[r2SCAN+U] K2NiF5 (space group P4/mmm): density ρ = 3.00 g/cm³, decomposition energy ΔE_d (compound minus competing phases) = 1 meV atom⁻¹
[r²SCAN] CsCl-type ZrCu: density ρ = 7.40 g/cm³, decomposition energy ΔE_d (compound minus competing phases) = 46 meV atom⁻¹, cohesive energy = 4.91 eV atom⁻¹, DOS at E_F = 0.52 per eV per atom [experimental value: ZrCu (amorphous, metallic glass): density = 7.33 g/cm³]
[r2SCAN+rVV10] Cd2AlCl5 (space group I222, orthorhombic): density ρ = 2.88 g/cm³, decomposition energy ΔE_d (compound minus competing phases) = 122 meV atom⁻¹, cohesive energy = 2.96 eV atom⁻¹
[r2SCAN+rVV10] SrCaSn (space group Pnma): density ρ = 3.95 g/cm³, decomposition energy ΔE_d (compound minus competing phases) = -36 meV atom⁻¹, cohesive energy = 3.36 eV atom⁻¹
[r2SCAN+rVV10] Li2YS2 (space group P-3m1, trigonal): density ρ = 3.18 g/cm³, decomposition energy ΔE_d (compound minus competing phases) = 77 meV atom⁻¹, cohesive energy = 4.50 eV atom⁻¹, DOS at E_F = 0.28 per eV per atom
[GGA-PBEsol] Mg3Ti4C3O4 (space group R-3m): density ρ = 4.45 g/cm³, DOS at E_F = 0.15 per eV per atom
[r2SCAN+rVV10] hexagonal BaTiSe3: density ρ = 5.46 g/cm³, decomposition energy ΔE_d (compound minus competing phases) = 5 meV atom⁻¹, cohesive energy = 4.82 eV atom⁻¹, DOS at E_F = 0.22 per eV per atom
[r2SCAN+rVV10] CsBeI3 (space group Immm, orthorhombic): density ρ = 4.37 g/cm³, decomposition energy ΔE_d (compound minus competing phases) = -5 meV atom⁻¹, cohesive energy = 2.95 eV atom⁻¹
[GGA-PBE] CsKP3 (space group Fmmm, orthorhombic): density ρ = 2.70 g/cm³, decomposition energy ΔE_d (compound minus competing phases) = 6 meV atom⁻¹, cohesive energy = 2.88 eV atom⁻¹
[r2SCAN+rVV10] Li2ZnSnSe4 (space group Pc): density ρ = 4.36 g/cm³, decomposition energy ΔE_d (compound minus competing phases) = -15 meV atom⁻¹, cohesive energy = 3.33 eV atom⁻¹ [experimental value: density = 4.362 g/cm³ (monoclinic, calculated from X-ray cell)]
[r²SCAN] SrOs2P2 (space group I4/mmm, tetragonal): density ρ = 9.42 g/cm³, decomposition energy ΔE_d (compound minus competing phases) = -72 meV atom⁻¹, cohesive energy = 5.69 eV atom⁻¹, DOS at E_F = 0.35 per eV per atom
[r2SCAN+rVV10] Cs2PbCl6 (space group Fm-3m, cubic): density ρ = 4.10 g/cm³, decomposition energy ΔE_d (compound minus competing phases) = -67 meV atom⁻¹, cohesive energy = 3.08 eV atom⁻¹